ωB97M-V//ωB97X-D3(BJ) gives HfHCl3⁻(g) → HfCl3(g) + H⁻(g) (remark: not checked against measurements) a D(0 K) of 3.52 eV. ωB97M-V//ωB97X-D3(BJ) gives TaOF2⁻(g) → TaOF(g) + F⁻(g) (remark: not checked against measurements; spin-contaminated) a D(0 K) of 5.15 eV. ωB97M-V//ωB97X-D3(BJ) predicts that the gas-phase dissociation TiCp2Me2⁻ → TiCp2Me + CH3⁻ (remark: not checked against measurements) has a D(0 K) of 2.46 eV. ωB97M-V//ωB97X-D3(BJ) predicts that the gas-phase dissociation CuCl(thf)⁻ (in loosely held pieces) → CuCl⁻ + THF (thf: tetrahydrofuran) (remark: not checked against measurements) has a D(0 K) of 0.33 eV. ωB97M-V//ωB97X-D3(BJ) predicts that the gas-phase dissociation 1-C6H12⁺ → nPr⁺ (rearranged) + allyl (parent molecule: 1-hexene, allyl: allyl radical) (remark: not checked against measurements) has a D(0 K) of 1.06 eV. ωB97M-V//ωB97X-D3(BJ) gives the fragmentation [BiF]⁺ → [Bi]⁺ + F (gas phase) (remark: not checked against measurements; an atom's spin-orbit lowering may be too small) a D(0 K) of 2.83 eV. ωB97M-V//ωB97X-D3(BJ) gives the gas-phase dissociation MoF5(NHtBu)⁻ → MoF4(NHtBu)⁻ + F (remark: not checked against measurements) a D(0 K) of 4.19 eV. ωB97M-V//ωB97X-D3(BJ) predicts that the gas-phase dissociation TiCpH3⁺ (rearranged) → TiH3⁺ (rearranged) + Cp (remark: not checked against measurements; unsure, as CCSD(T) disagrees) has a D(0 K) of 4.18 eV. ωB97M-V//ωB97X-D3(BJ) gives LaCl3⁺ formation via neutral loss of PH3 from LaCl3(PH3)⁺ in the gas phase (remark: not checked against measurements) a D(0 K) of 1.46 eV. ωB97M-V//ωB97X-D3(BJ) predicts that the gas-phase dissociation Ni(CO)2(py)⁺ → Ni(CO)(py) + CO⁺ (py: pyridine) (remark: not checked against measurements; the double hybrid and the other functionals disagree) has a D(0 K) of 9.21 eV. ωB97M-V//ωB97X-D3(BJ) gives the gas-phase dissociation ZrCl4(CO)⁺ → ZrCl3(CO) + Cl⁺ (remark: not checked against measurements) a D(0 K) of 6.92 eV. ωB97M-V//ωB97X-D3(BJ) gives the gas-phase fragmentation of GeHBr2⁺ to Br⁺ and neutral GeHBr (remark: not checked against measurements) a D(0 K) of 5.67 eV. ωB97M-V//ωB97X-D3(BJ) gives the gas-phase dissociation Si(OH)⁺ → Si + OH⁺ (remark: not checked against measurements) a D(0 K) of 11.65 eV. ωB97M-V//ωB97X-D3(BJ) predicts that RhF(CO)2⁺ → CO⁺ + RhF(CO) (gas phase) (remark: not checked against measurements; a ground state's spin is unsure) has a D(0 K) of 6.60 eV. ωB97M-V//ωB97X-D3(BJ) predicts that the gas-phase dissociation TiCpH2⁺ (rearranged) → TiCpH⁺ + H (remark: not checked against measurements) has a D(0 K) of 2.68 eV. ωB97M-V//ωB97X-D3(BJ) gives CFClI⁻(g) → CFCl(g) + I⁻(g) (remark: not checked against measurements) a D(0 K) of 0.48 eV. ωB97M-V//ωB97X-D3(BJ) predicts that RuI4⁻(g) → RuI3(g) + I⁻(g) (remark: not checked against measurements; the double hybrid and the other functionals disagree; a ground state's spin is unsure) has a D(0 K) of 2.40 eV. ωB97M-V//ωB97X-D3(BJ) predicts that formation of NCl⁻ and O from the weakly bound fragment complex ClNO⁻ in the gas phase (remark: not checked against measurements) has a D(0 K) of 6.82 eV. ωB97M-V//ωB97X-D3(BJ) gives formation of CHClBr⁻ and I from the weakly bound fragment complex CHClBrI⁻ in the gas phase (remark: not checked against measurements) a D(0 K) of 1.80 eV. ωB97M-V//ωB97X-D3(BJ) predicts that the gas-phase dissociation Ni(CO)2(SMe2)⁺ → Ni(CO)(SMe2) + CO⁺ (remark: not checked against measurements; the double hybrid and the other functionals disagree) has a D(0 K) of 8.97 eV. ωB97M-V//ωB97X-D3(BJ) gives the gas-phase dissociation Si(iBu)F3⁻ → Si(iBu)F2⁻ + F (remark: not checked against measurements; the ion is at best metastable; a dipole-bound anion wouldn't show in this basis) a D(0 K) of 4.42 eV. ωB97M-V//ωB97X-D3(BJ) gives the gas-phase dissociation AlMe2F⁺ → AlMeF + CH3⁺ (remark: not checked against measurements) a D(0 K) of 3.76 eV. ωB97M-V//ωB97X-D3(BJ) gives the unimolecular decomposition NbOBr3⁻ → Br + NbOBr2⁻ in vacuum (remark: not checked against measurements) a D(0 K) of 3.83 eV. ωB97M-V//ωB97X-D3(BJ) predicts that the gas-phase dissociation Ru(CO)4(PF3)⁺ → Ru(CO)4⁺ + PF3 (remark: not checked against measurements; far from the other functionals) has a D(0 K) of 1.16 eV. ωB97M-V//ωB97X-D3(BJ) predicts that the gas-phase dissociation Cu(PF3)⁻ → Cu⁻ + PF3 (remark: not checked against measurements) has a D(0 K) of 0.46 eV. ωB97M-V//ωB97X-D3(BJ) predicts that the gas-phase dissociation BClI⁻ → BCl⁻ + I (remark: not checked against measurements) has a D(0 K) of 3.58 eV. ωB97M-V//ωB97X-D3(BJ) predicts that the gas-phase dissociation BH2(NCO)⁺ → BH(NCO)⁺ + H (remark: not checked against measurements) has a D(0 K) of 0.65 eV. ωB97M-V//ωB97X-D3(BJ) predicts that the gas-phase dissociation AlMe2(NMe2)⁻ → AlMe(NMe2) + CH3⁻ (remark: not checked against measurements; the ion is at best metastable) has a D(0 K) of 3.32 eV. ωB97M-V//ωB97X-D3(BJ) predicts that H2O loss from the weakly bound gas-phase complex SnH2(OH2)⁻ to give SnH2⁻ (remark: not checked against measurements) has a D(0 K) of 0.41 eV. ωB97M-V//ωB97X-D3(BJ) gives the gas-phase dissociation SnH2(NMe3)⁻ (in loosely held pieces) → SnH(NMe3)⁻ (as loosely held pieces) + H (remark: not checked against measurements) a D(0 K) of 2.66 eV. ωB97M-V//ωB97X-D3(BJ) gives the gas-phase dissociation Co(tmeda)⁺ → Co⁺ + tmeda (tmeda: tetramethylethylenediamine) (remark: not checked against measurements) a D(0 K) of 4.05 eV. ωB97M-V//ωB97X-D3(BJ) predicts that the gas-phase dissociation RhMe(CO)4⁺ → RhMe(CO)3 + CO⁺ (remark: not checked against measurements) has a D(0 K) of 7.01 eV.